Calculated properties

We ran PET-OMat-S (machine-learned potential) on ordered InP0.25Sb0.75 (P3m1) and found that its lowest q = 0 optical phonon frequency ν_opt (minus sign if imaginary) is 24.48 1/cm.
When Zn4S3Se (P3m1) (at 3 GPa) is calculated with Stillinger-Weber (force field), the lowest q = 0 optical phonon frequency ν_opt (minus sign if imaginary) is 66.04 1/cm.
We ran PBEsol on MoRuSi (F-43m) (on the lattice of MoCoSi) and found that its lowest q = 0 optical phonon frequency ν_opt (minus sign if imaginary) is 309.9 1/cm.
We ran optB88-vdW on La2WS6 (R-3) and found that its lowest q = 0 optical phonon frequency ν_opt (minus sign if imaginary) is -159.0 1/cm.
We ran PET-OMAD-S (machine-learned potential) on ordered ScRuGe0.5Si0.5 (Pmn2_1) and found that its lowest q = 0 optical phonon frequency ν_opt (minus sign if imaginary) is 101.2 1/cm.
When ordered Hg0.5Zn0.5Te (P-4m2) is calculated with PET-OMat-S (machine-learned potential), the lowest q = 0 optical phonon frequency ν_opt (minus sign if imaginary) is 31.85 1/cm.
We ran PBEsol on L12 PdPt3 and found that its lowest q = 0 optical phonon frequency ν_opt (minus sign if imaginary) is 128.1 1/cm.
When ordered Sn1.25Ge0.75C (P3m1) is calculated with MACE-MPA-0 (machine-learned potential), the lowest q = 0 optical phonon frequency ν_opt (minus sign if imaginary) is 15.26 1/cm.
We ran rigid-ion Morse (force field) on SiZrO4 (I-4m2) ((001) biaxial strain, ε∥ = -3.6%, ε⊥ = 0) (remark: doubtful: it relaxed to a cell whose proportions differ from the given one's by over 8%) and found that its lowest q = 0 optical phonon frequency ν_opt (minus sign if imaginary) is 145.5 1/cm.
We ran PET-OMat-S (machine-learned potential) on ordered Ga0.8Al0.2P0.4As0.6 (R3m) and found that its lowest q = 0 optical phonon frequency ν_opt (minus sign if imaginary) is 45.54 1/cm.
When Ni2PdSn (Fm-3m) is calculated with PET-OMat-S (machine-learned potential), the lowest q = 0 optical phonon frequency ν_opt (minus sign if imaginary) is 147.0 1/cm.
We ran PET-OMat-S (machine-learned potential) on ordered AsSbS1.5Te1.5 (Cm) (remark: doubtful: it relaxed to a cell whose proportions differ from the given one's by over 8%) and found that its lowest q = 0 optical phonon frequency ν_opt (minus sign if imaginary) is -56.08 1/cm.
When Mg3GaC (Pm-3m) is calculated with PBEsol, the lowest q = 0 optical phonon frequency ν_opt (minus sign if imaginary) is 134.3 1/cm.
We ran LDA on GaAlN2 (R3m) (+3% biaxial strain in the (0001) plane) and found that its lowest q = 0 optical phonon frequency ν_opt (minus sign if imaginary) is 183.7 1/cm.
We ran PET-OMat-S (machine-learned potential) on MoFeGe (P-62m) (remark: not the ground state) and found that its lowest q = 0 optical phonon frequency ν_opt (minus sign if imaginary) is 55.72 1/cm.
When ordered Si0.5Ge0.5 (Amm2) ((100) biaxial strain, ε∥ = +2.4%, ε⊥ = 0) is calculated with PET-MAD-S 1.6 (machine-learned potential), the lowest q = 0 optical phonon frequency ν_opt (minus sign if imaginary) is 82.08 1/cm.
We ran SevenNet-l3i5 (machine-learned potential) on PtLiSi (F-43m) and found that its lowest q = 0 optical phonon frequency ν_opt (minus sign if imaginary) is 227.9 1/cm.
When SnO (Pmn21) (+1% uniaxial strain along [001]) is calculated with PBE+D3(BJ), the lowest q = 0 optical phonon frequency ν_opt (minus sign if imaginary) is 95.85 1/cm.
We ran Stillinger-Weber (force field) on ordered Cd0.5Zn0.5Se (Pmc2_1) and found that its lowest q = 0 optical phonon frequency ν_opt (minus sign if imaginary) is 69.29 1/cm.
We ran MACE-MPA-0 (machine-learned potential) on V4HfCN4 (R3m) and found that its lowest q = 0 optical phonon frequency ν_opt (minus sign if imaginary) is 79.82 1/cm.
We ran PBE on Ga2AlP2Sb (P3m1) (keeping the Ga2AlAs2Sb lattice) and found that its lowest q = 0 optical phonon frequency ν_opt (minus sign if imaginary) is 52.01 1/cm.
When cubic perovskite BZO (uniaxial [111] strain of +1.2%) is calculated with PET-MAD-S 1.6 (machine-learned potential), the lowest q = 0 optical phonon frequency ν_opt (minus sign if imaginary) is 95.01 1/cm.
When an atomically thin sheet of Mo3S4Se2 is calculated with GFN1-xTB (tight binding), the lowest q = 0 optical phonon frequency ν_opt (minus sign if imaginary) is 88.08 1/cm.
When rutile stannic oxide (P4_2/mnm) (uniaxial [001] strain of -1%) is calculated with PBEsol, the lowest q = 0 optical phonon frequency ν_opt (minus sign if imaginary) is 100.2 1/cm.